Computed values

## rubidium rhenium oxide (RbReO₄) (space group Pnma, #62), (011)-oriented surface
r2SCAN+rVV10 results
E_surf: 0.29 J m⁻²

## BiLuNiPt₂Sn₂Zr₂(401) slab (space group C222₁, #20), no spin
r2SCAN meta-GGA results
E_surf: 1.66 J m⁻²

## Pt-Cu compound PtCu (space group P-6m2, #187), (10-10)-oriented surface
GGA-PBEsol results
E_surf: 1.88 J m⁻²

## Cs₃S₄Sb(110) slab (space group Pnma, #62)
r2SCAN+rVV10 results
E_surf: 0.28 J m⁻²